DFT results

According to HSE06+D3(BJ), a neutral Se-on-Pt antisite (site 1 of 3) in Pt5Se8Te2 in P-3m1 (45-atom cell) has a density of states N(E) averaged over approximately EF ± 0.4 eV of 0.193 states/eV per atom.
According to rev-vdW-DF2, AuIn2 in Fm-3m has a density of states N(E) averaged over approximately EF ± 0.4 eV of 0.314 states/eV per atom.
At the hybrid DFT (HSE06) level, a neutral Si interstitial in Zr2Pt3PdSi4 in P-4m2 (40-atom cell) shows a density of states N(E) averaged over approximately EF ± 0.4 eV of 0.307 states/eV per atom.
According to HSE12s+SOC, the point defect V_B⁰ (site 2 of 2) in hexagonal Ta₃MgB₈ in P6/mmm, #191 (simulation box of 48 atoms) has a density of states N(E) averaged over approximately EF ± 0.4 eV of 0.209 states/eV per atom.
According to hybrid DFT (HSE06), the point defect V_La⁰ (8-fold site) in monoclinic CoLa₂Ge₂ in C2/m, #12 (simulation box of 30 atoms) has a density of states N(E) averaged over approximately EF ± 0.4 eV of 0.564 states/eV per atom.
According to DFT-LDA, Ba2MgGa4Al3 in C222 has a density of states N(E) averaged over approximately EF ± 0.4 eV of 0.320 states/eV per atom.
At the r2SCAN+SOC level, the point defect V_Au⁰ in tetragonal AgAu₂Mg₂ in P4/mbm, #127 (simulation box of 30 atoms) shows a density of states N(E) averaged over approximately EF ± 0.4 eV of 0.299 states/eV per atom.
At the MS-PBEl level, the point defect Ta_Th in rhombohedral Fe₁₇Th₂H₃ in R3̄m, #166 (1 in every 4 substituted) shows a density of states N(E) averaged over approximately EF ± 0.4 eV of 0.897 states/eV per atom, a spin polarisation near the Fermi level of -12.80 %, a total magnetization of the cell of 68.14 Bohr magnetons and a largest local spin magnetic moment μ_spin of 2.605 Bohr magnetons.
At the r2SCAN+SOC level, a neutral In vacancy (site 2 of 2) in Ag15In4Bi in P4/mmm (40-atom cell) shows a density of states N(E) averaged over approximately EF ± 0.4 eV of 0.302 states/eV per atom.
At the DFT-LDA level, the point defect Au_Ag (14-fold site) in hexagonal Zn₃Ag₄ in P6/mmm, #191 (dopant: Au, 25%) (remark: doubtful: the cells may differ in a second way, such as a distortion that only some of them made, so their differences needn't come from the stated change) shows a density of states N(E) averaged over approximately EF ± 0.4 eV of 0.308 states/eV per atom.
At the DFT (r2SCAN) level, a vanadium substitutional on Mn in cubic manganese aluminum (MnAl) in Pm3̄m, #221 (1 in every 16 substituted) shows a density of states N(E) averaged over approximately EF ± 0.4 eV of 0.505 states/eV per atom, a spin polarisation near the Fermi level of -36.29 %, a total magnetization of the cell of 51.38 Bohr magnetons and a largest local spin magnetic moment μ_spin of 3.476 Bohr magnetons.
According to DFT (PBEsol), the point defect Ta_Zr (14-fold site) in tetragonal In₂Zr₄N in I4₁/amd, #141 (1 in every 16 substituted) has a density of states N(E) averaged over approximately EF ± 0.4 eV of 0.618 states/eV per atom.
At the DFT (r2SCAN) level, the point defect Ge_Ga (5-fold site) in tetragonal Ga₆La in P4/nbm, #125 (1 in every 24 substituted) shows a density of states N(E) averaged over approximately EF ± 0.4 eV of 0.218 states/eV per atom.
According to hybrid DFT (HSE06), RhZnSn in F-43m has a density of states N(E) averaged over approximately EF ± 0.4 eV of 0.378 states/eV per atom.
At the DFT (PBEsol) level, the point defect V_C⁰ (site 4 of 4) in monoclinic Ta₂Hf₅C₇ in C2/m, #12 (simulation box of 42 atoms) shows a density of states N(E) averaged over approximately EF ± 0.4 eV of 0.231 states/eV per atom.
According to DFT (PBEsol), Sb substituting for Bi (next to 6 Hf) in Hf3ZrBi2P2 in P3m1 (12.5% Sb) has a density of states N(E) averaged over approximately EF ± 0.4 eV of 0.313 states/eV per atom.